First-principles data

With MACE-MPA-0 (machine-learned potential), we obtain for cubic CuPtMn2 (F-43m, No. 216) (remark: not the ground state) a formation energy of -0.1 eV/atom.
Calculations on orthorhombic ordered TiIn0.25Al0.75 (Cmmm, No. 65) with optB88-vdW yield a density of states within about 0.2 eV of the Fermi level of 0.871 states/eV per atom.